Task: estimate the HSE06 result for the (100) CuNb2O6 surface [P-1] (film 7.3 angstroms in thickness) (remark: not the ground state).
Answer: largest local magnetic moment (spin contribution) 0.764 μB

Task: estimate the r2SCAN result for V2AgO6 [P-1].
Answer: largest local magnetic moment (spin contribution) 0.473 μB

Task: estimate the HSEsol result for the (100) CuTa2O6 surface [Imm2] (film 8.5 angstroms in thickness).
Answer: largest local magnetic moment (spin contribution) 0.721 μB

Task: estimate the BEEF-vdW result for a freestanding sheet of UNI [P4/nmm] (1L).
Answer: largest local magnetic moment (spin contribution) 2.004 μB

Q: What does HSE06 give for RbMgCrF6 [P312]?
A: The largest local magnetic moment (spin contribution) is 2.586 μB.

Q: What does GAM give for Cd12Zn4S4AsSe11 [P3m1] (remark: doubtful: the moment doesn't fit the electron count, so bands are partly filled on this k-mesh)?
A: The largest local magnetic moment (spin contribution) is 0.188 μB.

Q: What does HSE06 give for the (010) surface of Rb2TiF5 [Immm] (15.8 Å film)?
A: The largest local magnetic moment (spin contribution) is 0.787 μB.

Q: What does HSE06 give for NdTe2 [P4/nmm]?
A: The largest local magnetic moment (spin contribution) is 2.889 μB.

Q: What does r2SCAN give for the V_Ta^{0} defect in a sheet of TaOI2 (32-atom simulation cell)?
A: The largest local magnetic moment (spin contribution) is 0.113 μB.

Q: What does r2SCAN give for the (100) Rb2RuCl5Br surface [I4mm] (film 14.1 angstroms in thickness)?
A: The largest local magnetic moment (spin contribution) is 1.464 μB.

Q: What does r2SCAN+rVV10 give for SnCr2Te4 [I4_1/amd] (remark: doubtful: the moment doesn't fit the electron count, so bands are partly filled on this k-mesh)?
A: The largest local magnetic moment (spin contribution) is 3.518 μB.

Q: What does r2SCAN+rVV10 give for ScNiNO [Pmmm]?
A: The largest local magnetic moment (spin contribution) is 1.526 μB.

Q: What does mBJ give for NiSnO3 [R3c]?
A: The largest local magnetic moment (spin contribution) is 1.774 μB.

Task: estimate the HSE06+D3(BJ) result for Mo2VSe5Te [Cm].
Answer: largest local magnetic moment (spin contribution) 1.232 μB

Q: What does PBEsol give for the Mn_B defect in Mg3BN3 [P4/mmm] (substituted fraction x = 1/8) (remark: doubtful: differences from other cells or methods may come from unequal k-meshes, smearings or other settings)?
A: The largest local magnetic moment (spin contribution) is 1.017 μB.

Task: estimate the HSE06 result for the (110) surface of Ra2LaOsO6 [Fm-3m] (9.1 Å film) (remark: not the ground state).
Answer: largest local magnetic moment (spin contribution) 1.684 μB